Simulation summary

## ScTiTaO6 (P42nm), p-type conduction
r²SCAN+SOC results
900 K Seebeck coefficient when doped to 1e+18 carriers per cubic centimeter: 725 uV/K
900 K Seebeck coefficient when doped to 1e+19 carriers per cubic centimeter: 526 uV/K
900 K Seebeck coefficient when doped to 1e+20 carriers per cubic centimeter: 330 uV/K
900 K Seebeck coefficient when doped to 1e+21 carriers per cubic centimeter: 148 uV/K

## Y4Te3S4 (C2/m), holes
r²SCAN+SOC results
900 K Seebeck coefficient when doped to 1e+18 carriers per cubic centimeter: 726 uV/K
900 K Seebeck coefficient when doped to 1e+19 carriers per cubic centimeter: 530 uV/K
900 K Seebeck coefficient when doped to 1e+20 carriers per cubic centimeter: 332 uV/K
900 K Seebeck coefficient when doped to 1e+21 carriers per cubic centimeter: 133 uV/K